DFT results

[r²SCAN] an extra W atom in amorphous Ta3N5, charge +2, mean over cells' lowest sites (remark: this method missed its lab check; a learned potential made the glass; charge or spin leaves the guest in some cells): shortest W–X distance (X = any atom) = 1.89 angstrom
[r²SCAN] an extra W atom in amorphous Zr2Al2O7, charge +1, mean over cells' lowest sites (remark: this method missed its lab check; a learned potential made the glass): shortest W–X distance (X = any atom) = 1.98 angstrom
[r²SCAN] W dissolved interstitially in low-k organosilicate glass (SiCOH) with two CH3 groups for every three Si, charge +2, mean over cells' lowest sites (remark: this method missed its lab check; the glass is a bond-switching model): shortest W–X distance (X = any atom) = 1.67 angstrom
[r²SCAN] added W atom in a-HfAl2O5, charge +4, mean over cells' lowest sites (remark: this method missed its lab check; a learned potential made the glass): shortest W–X distance (X = any atom) = 1.81 angstrom